According to MACE-MPA-0 (machine-learned potential), Hg substituting for Cd in CdZn4SeTe4 in Cm (1 in 5) has a substitutional energy of 0.75 eV.
At the DFT-r2SCAN level, boron-site selenium in chalcopyrite CuBS2 (1 in 10) shows a substitutional energy of 3.88 eV.
At the MACE-MPA-0 (machine-learned potential) level, iron-site chromium (site 2 of 2) in intermetallic MnFe3Al4 in P4/mmm (1 in 12) shows a substitutional energy of 0.76 eV.
According to DFT-PBEsol, chromium-site vanadium in SrMnCr2O8 (strontium manganese chromium oxide) in P-3 (1 in 6) (remark: not the ground state) has a substitutional energy of -1.71 eV.
At the SOGGA level, hafnium-site tantalum in Hf2AsP in R-3m (1 in 32) shows a substitutional energy of 1.48 eV.
According to DFT-HSE06, tin-site bismuth (next to 2 Ag and 5 Au) in intermetallic Au7AgIn6Sn2 in Pmm2 (1 in 4) (remark: doubtful) has a substitutional energy of 0.12 eV.
At the BLYP level, nickel-site palladium in intermetallic Sc5Ni2Sn in Fmmm (1 in 8) (remark: doubtful: it includes the strain energy of another functional's geometry) shows a substitutional energy of -0.74 eV.
At the DFT-r2SCAN level, lanthanum-site scandium in Sr2LaTaO6 (strontium lanthanum tantalum oxide) in P2_1/c (1 in 4) (remark: doubtful) shows a substitutional energy of -0.66 eV.
At the rMS-RPBEl level, copper-site silver in intermetallic LaNi4Cu in F-43m (1 in 4) (remark: doubtful: it includes the strain energy of another functional's geometry) shows a substitutional energy of -0.15 eV.
At the PET-OMat-S (machine-learned potential) level, selenium-site phosphorus (next to 3 Zr) in Hf2ZrSe2Te4 in P3m1 (1 in 8) (remark: doubtful: it includes the strain energy of another functional's geometry) shows a substitutional energy of 1.33 eV.
At the PET-OMat-S (machine-learned potential) level, yttrium-site titanium in intermetallic Y2Rh3PdGa4 in C222 (1 in 6) shows a substitutional energy of 2.26 eV.
According to DFT-HSE06, silicon-site indium in TiNb2Si2 (titanium niobium silicide) in P4/mbm (1 in 12) has a substitutional energy of 2.86 eV.
At the r2SCAN+D3(BJ) level, tellurium-site iodine (next to 3 Ca and 3 Sr) in SrCa2Te3 (strontium calcium telluride) in P-3m1 (1 in 12) (remark: doubtful: it includes the strain energy of another functional's geometry) shows a substitutional energy of 0.84 eV.
At the DFT (LDA) level, zinc-site vanadium (site 2 of 2) in Cd2ZnTe3 (cadmium zinc telluride) in P1 (1 in 4) (remark: doubtful: it includes the strain energy of another functional's geometry) shows a substitutional energy of 1.79 eV.
At the DFT (LDA) level, Bi substituting for Mn in MnSe in P4/nmm (1 in 16) (remark: doubtful: it includes the strain energy of another functional's geometry) shows a substitutional energy of 2.69 eV.
According to optB88-vdW, Al substituting for Zn in La2Rh3Zn in R-3m (1 in 4) (remark: doubtful: it includes the strain energy of another functional's geometry) has a substitutional energy of -0.97 eV.
According to DFT-HSE06, yttrium-site lutetium in Mg3Y3CuZnAl in P-6 (1 in 9) (remark: doubtful: it includes the strain energy of another functional's geometry) has a substitutional energy of 0.17 eV.
At the mBEEF level, magnesium-site aluminum (next to 2 Ag, 1 Au, 5 La and 4 Mg) in intermetallic Mg4La2AuAg in Amm2 (1 in 16) (remark: doubtful: it includes the strain energy of another functional's geometry) shows a substitutional energy of -0.15 eV.
At the r2SCAN+D3(BJ)-ATM+SOC level, phosphorus-site arsenic (site 2 of 7) in TaNbMo5P7 (tantalum niobium molybdenum phosphide) in P3m1 (1 in 21) (remark: doubtful: it includes the strain energy of another functional's geometry) shows a substitutional energy of 0.86 eV.
At the DFT-r2SCAN level, bismuth-site tellurium in intermetallic SrCuBi in P-6m2 (1 in 8) shows a substitutional energy of -0.85 eV.
According to OFR2, zirconium-site tantalum (7-fold site) in Zr3CoSi3 (zirconium cobalt silicide) in C2/m (1 in 18) (remark: doubtful: it includes the strain energy of another functional's geometry) has a substitutional energy of 1.12 eV.
According to DFT-HSE06, antimony-site sulfur (site 2 of 4) in GaAl7As4Sb4 in R3m (1 in 12) (remark: doubtful: it includes the strain energy of another functional's geometry) has a substitutional energy of 0.23 eV.
At the DFT-r2SCAN level, ruthenium-site molybdenum in Ru2ZnO6 (ruthenium zinc oxide) in P4_2/mnm (1 in 8) shows a substitutional energy of -3.87 eV.
At the DFT-PBEsol level, Bi substituting for Ta in α-Ta2C in P-3m1 (1 in 18) shows a substitutional energy of 5.13 eV.